Computed values

| Formula | Space group | Case | Theory | (0001) out-of-plane strain [%] |
|---|---|---|---|---|
| TiO2 | P3221 | +0.8% biaxial strain in the (0001) plane | DFT-PBE | -1.052 |
| Li₈GeO₆ | #148 | (0001) plane strained biaxially by +0.8% | DFT-PBEsol | -0.481 |
| hafnium zirconium niobium nitride Hf₂ZrNb₂N₅ | #166 | (0001) plane strained biaxially by +1% | DFT-PBE | -1.013 |
| ordered Ga₀.₇₅Al₀.₂₅N | #156 | (0001) plane strained biaxially by +1% | DFT-PBEsol | -0.502 |